Relaxed structures from a DFT study of the reaction Ni(CO)4* → Ni(CO)3* + CO* on Al/Ni-terminated NiAl(110) precovered with 4.3 C2H5 per nm²

They can include metastable forms and reference structures, such as a clean host or a free molecule. Learned potentials proposed many of the starting structures, and made any amorphous part.

A slab (Al32C8H20Ni32), relaxed in rev-vdW-DF2 with the first 32 atoms held:
92
Lattice="9.9787 0 0 -3.3262 9.408 0 0 0 25" pbc="T T F"
Ni 0 0 6
Al 2.495 0 6
Ni 4.989 0 6
Al 7.484 0 6
Al -0.832 2.352 6
Ni 1.663 2.352 6
Al 4.158 2.352 6
Ni 6.652 2.352 6
Ni -1.663 4.704 6
Al 0.832 4.704 6
Ni 3.326 4.704 6
Al 5.821 4.704 6
Al -2.495 7.056 6
Ni 0 7.056 6
Al 2.495 7.056 6
Ni 4.989 7.056 6
Al 0.832 1.176 8.037
Ni 3.326 1.176 8.037
Al 5.821 1.176 8.037
Ni 8.316 1.176 8.037
Ni 0 3.528 8.037
Al 2.495 3.528 8.037
Ni 4.989 3.528 8.037
Al 7.484 3.528 8.037
Al -0.832 5.88 8.037
Ni 1.663 5.88 8.037
Al 4.158 5.88 8.037
Ni 6.653 5.88 8.037
Ni -1.663 8.232 8.037
Al 0.832 8.232 8.037
Ni 3.326 8.232 8.037
Al 5.821 8.232 8.037
Al -0.812 2.318 10.026
Ni -1.633 4.712 9.975
Al 0.883 4.701 10.039
Al 5.849 4.669 10.034
Al -2.468 7.037 10.012
Ni 0.047 7.025 10.023
Ni 4.995 7.046 10.005
Al -0.805 9.373 10.011
Ni 0.049 0.004 10.065
Ni 1.684 2.336 10.114
Al 4.2 2.325 10.083
Ni 6.685 2.287 10.114
Ni 3.346 4.64 10.109
Al 2.531 7.037 10.097
Ni 1.722 9.391 10.121
Al 4.186 9.377 10.117
Ni 3.295 1.054 11.923
Ni 0.005 3.533 11.863
Ni 6.713 5.869 11.941
Ni -1.617 8.174 11.929
Ni 8.415 1.171 12.025
Ni 5.079 3.533 12.013
Al 7.564 3.573 12.041
Ni 1.704 5.837 12.026
Al 5.88 8.155 12.045
Al -0.82 5.863 12.119
Al 4.258 5.858 12.061
Al 0.848 8.171 12.123
Ni 3.376 8.168 12.208
Al 0.897 1.104 12.271
Al 5.896 1.141 12.274
Al 2.547 3.47 12.259
H 4.886 3.202 13.807
H 8.587 1.265 13.94
H 1.621 5.457 13.893
C -0.265 1.275 14.006
C 5.33 2.168 13.984
C 2.005 4.401 14.046
C 3.516 8.101 14.254
H 4.444 1.625 14.36
H -0.07 2.284 14.402
H 1.094 3.89 14.398
H 4.119 7.223 14.541
H 4.125 8.973 14.533
H 6.614 8.593 14.684
H 7.216 2.974 14.773
H 3.985 4.929 14.864
H 1.608 7.214 14.896
H 1.598 8.982 14.877
C 0.161 0.212 15.033
C 6.359 2.363 15.105
C 2.229 8.103 15.079
H 1.243 0.263 15.229
C 3.037 4.463 15.181
H 6.76 1.403 15.463
H 3.28 3.454 15.545
H 9.611 0.347 15.993
H 5.913 2.881 15.971
H 2.656 5.045 16.037
H 2.463 8.117 16.161
